Calculated properties

Calculations on gaseous In(SiH3)2 (name: bis(silyl)indium) with ωB97M-V without VV10//ωB97X-D3(BJ) (remark: not checked against measurements) yield a mean static electronic polarizability of 17.8 Å³. With ωB97M-V without VV10//ωB97X-D3(BJ), we obtain for gaseous Co(SiCl3)(CO)3 (name: tricarbonyl(trichlorosilyl)cobalt) (remark: not checked against measurements) a mean static electronic polarizability of 20.6 Å³. Calculations on gaseous SbH2(OiPr) (name: dihydrido(isopropoxo)antimony) with ωB97M-V without VV10//ωB97X-D3(BJ) (remark: not checked against measurements) yield a mean static electronic polarizability of 12.7 Å³. With ωB97M-V without VV10//ωB97X-D3(BJ), we obtain for gaseous ZrCl3(NH2) (name: amidotrichlorozirconium) (remark: not checked against measurements) a mean static electronic polarizability of 13.7 Å³.